First-principles data

| Crystal | Space group | Case | Method | Result |
|---|---|---|---|---|
| Nb2GaAl3 | R-3m | - | HSE06 hybrid DFT | mean density of states in a window of roughly ±0.2 eV centred on EF 0.479 states/eV per atom |
| orthorhombic Sn3HgS4 | Cmmm | - | DFT-LDA | mean density of states in a window of roughly ±0.2 eV centred on EF 0.213 states/eV per atom |
| Sn2PbSi | I-42d | - | OFR2 | mean density of states in a window of roughly ±0.2 eV centred on EF 0.062 states/eV per atom |
| cubic MgPdCuGa | F-43m | on the lattice of MgPdCuSi | HSEsol | mean density of states in a window of roughly ±0.2 eV centred on EF 0.237 states/eV per atom; average electron speed at the Fermi level 13.50 10⁵ m/s |
| HfAgIn | P63/mmc | on the lattice of HfPdIn | DFT (PBEsol) | mean density of states in a window of roughly ±0.2 eV centred on EF 0.601 states/eV per atom; ħω_p (directional average) 4.938 eV; unscreened plasma energy in the basal plane 2.985 eV; unscreened plasma frequency along c 7.439 eV; ⟨ρλ⟩ (orientational average) 10.86 10⁻¹⁶ Ω m²; (ρλ)_ab 27.08 10⁻¹⁶ Ω m² |
| AlB2-type zirconium diboride | P6/mmm | -0.5% biaxial strain in the (10-10) plane | DFT-LDA | mean density of states in a window of roughly ±0.2 eV centred on EF 0.101 states/eV per atom; energy difference ΔE with respect to the unstrained lattice 1.030 meV atom⁻¹; average in-plane normal stress (+ tensile, − compressive) -3.368 GPa |
| monoclinic AlBiS2 | P2/c | - | HSE06 hybrid DFT | mean density of states in a window of roughly ±0.2 eV centred on EF 0.086 states/eV per atom |
| trigonal ordered PbSi0.25Ge0.75 | P3m1 | -1.5% biaxial strain in the (10-10) plane | HSE06 hybrid DFT | mean density of states in a window of roughly ±0.2 eV centred on EF 0.052 states/eV per atom; energy difference ΔE with respect to the unstrained lattice 4.214 meV atom⁻¹; average in-plane normal stress (+ tensile, − compressive) -1.490 GPa |
| cubic Nb2MoIr | Fm-3m | - | HSE06 hybrid DFT | mean density of states in a window of roughly ±0.2 eV centred on EF 0.595 states/eV per atom; average electron speed at the Fermi level 4.748 10⁵ m/s |
| tetragonal Ti2ZnGa | P4/mmm | - | r²SCAN+SOC | mean density of states in a window of roughly ±0.2 eV centred on EF 0.828 states/eV per atom; average electron speed at the Fermi level 3.208 10⁵ m/s |
| rhombohedral V4W | R-3m | at 12 GPa | r²SCAN+SOC | mean density of states in a window of roughly ±0.2 eV centred on EF 1.312 states/eV per atom |
| cubic NiGe (nickel germanide) | P213 | - | DFT-LDA | mean density of states in a window of roughly ±0.2 eV centred on EF 0.388 states/eV per atom |
| cubic MgRh3B | Pm-3m | - | vdW-DF3-opt1 | mean density of states in a window of roughly ±0.2 eV centred on EF 0.784 states/eV per atom; G_Hill 102.5 GPa; E_Hill 261.5 GPa; elastic stiffness c11 407.9 GPa; elastic stiffness c12 87.51 GPa; elastic stiffness c44 75.40 GPa |
| tetragonal Zr2PdSb3 | P-4m2 | - | SCAN | mean density of states in a window of roughly ±0.2 eV centred on EF 0.498 states/eV per atom |
| tetragonal TiMo3 | P4/mmm | - | revTPSS | mean density of states in a window of roughly ±0.2 eV centred on EF 0.796 states/eV per atom; average electron speed at the Fermi level 5.506 10⁵ m/s |
| Sc2GeTe | R3m | - | r2SCAN meta-GGA | mean density of states in a window of roughly ±0.2 eV centred on EF 0.181 states/eV per atom; average electron speed at the Fermi level 3.953 10⁵ m/s; ħω_p (directional average) 1.831 eV; unscreened plasma energy in the basal plane 1.580 eV; unscreened plasma frequency along c 2.251 eV; ⟨ρλ⟩ (orientational average) 69.60 10⁻¹⁶ Ω m² |